First-principles data

1. vacuum-separated HfO<sub>2</sub> (100) slab containing 8 cation planes and constructed from the non-centrosymmetric orthorhombic structure (space group Pca2_1), polar axis [001], no adsorbates: r2SCAN+rVV10 (remark: not checked against measurements) spacing between cation layers 1 and 2 (counted from the surface, mean of both faces) 2.646 Å, spacing between cation layers 2 and 3 (counted from the surface, mean of both faces) 2.632 Å, spacing between cation layers 3 and 4 (counted from the surface, mean of both faces) 2.620 Å, spacing between cation layers 4 and 5 (counted from the surface, mean of both faces) 2.618 Å
2. a free-standing (111) film of 8 cation layers cut from cubic (Fm-3m) ZrO2, bare, held to its symmetry: r2SCAN+rVV10 (remark: not checked against measurements; keeps its phase only while its symmetry is held) spacing between cation layers 1 and 2 (counted from the surface, mean of both faces) 2.884 Å, spacing between cation layers 2 and 3 (counted from the surface, mean of both faces) 2.942 Å, spacing between cation layers 3 and 4 (counted from the surface, mean of both faces) 2.931 Å, spacing between cation layers 4 and 5 (counted from the surface, mean of both faces) 2.935 Å
3. vacuum-separated Hf<sub>0.5</sub>Zr<sub>0.5</sub>O<sub>2</sub> (111) slab containing 5 cation planes and constructed from the non-centrosymmetric orthorhombic structure (space group Pca2_1), c-axis polarization, plane-by-plane Hf/Zr alternation, 1 extra F⁻ on the + surface and as many F in place of O on the − surface per 45 Å² cell: r2SCAN+rVV10 (remark: not checked against measurements) spacing between cation layers 1 and 2 (counted from the polarization's positive face) 2.955 Å, spacing between cation layers 2 and 3 (counted from the polarization's positive face) 2.944 Å, spacing between cation layers 3 and 4 (counted from the polarization's positive face) 2.952 Å, spacing between cation layers 4 and 5 (counted from the polarization's positive face) 2.937 Å
4. free-standing (100)-oriented anatase TiO<sub>2</sub> film (I41/amd, 9 cation layers thick), unpassivated: r2SCAN+rVV10 (remark: not checked against measurements) spacing between cation layers 1 and 2 (counted from the surface, mean of both faces) 1.638 Å, spacing between cation layers 2 and 3 (counted from the surface, mean of both faces) 2.073 Å, spacing between cation layers 3 and 4 (counted from the surface, mean of both faces) 1.798 Å, spacing between cation layers 4 and 5 (counted from the surface, mean of both faces) 1.918 Å
5. freestanding (100)-oriented film of rocksalt MgO (Fm-3m, 8 cation layers thick), 2×2 lateral supercell (A = 35 Å²), top and bottom surfaces each carrying 4 H<sub>2</sub>O: r2SCAN+rVV10 (remark: not checked against measurements) spacing between cation layers 1 and 2 (counted from the surface, mean of both faces) 2.138 Å, spacing between cation layers 2 and 3 (counted from the surface, mean of both faces) 2.088 Å, spacing between cation layers 3 and 4 (counted from the surface, mean of both faces) 2.096 Å, spacing between cation layers 4 and 5 (counted from the surface, mean of both faces) 2.094 Å